Simulation summary

- Pb3HgSeTe3 (R3m): revTPSS (remark: doubtful: it includes the strain energy of another functional's geometry) enthalpy of formation -0.16 eV atom⁻¹
- Mg$_{2}$Cd$_{4}$ZnSe$_{7}$ (R3m, no. 160), +2% uniaxial strain along [0001]: GGA-PBEsol directional harmonic mean hole mass ⟨1/m$_{h}$*⟩⁻¹ 0.290 m_e, E(ε) − E(0) 1.980 meV per atom, σ (uniaxial, tension positive) 1.285 GPa